First-principles data

## CaMg2Ga2N4 (Cm)
r2SCAN results
rms displacement of Ga along the a axis at 298 K: 0.065 Å
rms displacement of Ga along the b axis at 298 K: 0.064 Å
rms displacement of Ga along c at 298 K: 0.061 Å
rms displacement of N along the a axis at 298 K: 0.077 Å
rms displacement of N along the b axis at 298 K: 0.071 Å
rms displacement of N along c at 298 K: 0.072 Å

## B1 Ir1 Pd1 (Fdd2)
r2SCAN results
rms displacement of B along the a axis at 298 K: 0.078 Å
rms displacement of B along the b axis at 298 K: 0.085 Å
rms displacement of B along c at 298 K: 0.089 Å

## Co1 O3 V1 (P-1)
r²SCAN+U results
rms displacement of Co along the a axis at 298 K: 0.066 Å
rms displacement of Co along the b axis at 298 K: 0.069 Å
rms displacement of Co along c at 298 K: 0.072 Å
rms displacement of V along the a axis at 298 K: 0.061 Å
rms displacement of V along the b axis at 298 K: 0.061 Å
rms displacement of V along c at 298 K: 0.064 Å

## Ag1 Cu1 F6 (R-3)
r2SCAN results
rms displacement of Ag along c at 298 K: 0.071 Å
square root of the mean-square displacement (MSD) of Ag along an axis normal to c at 298 K: 0.076 Å
rms displacement of Cu along c at 298 K: 0.071 Å
square root of the mean-square displacement (MSD) of Cu along an axis normal to c at 298 K: 0.076 Å
rms displacement of F along c at 298 K: 0.113 Å
square root of the mean-square displacement (MSD) of F along an axis normal to c at 298 K: 0.109 Å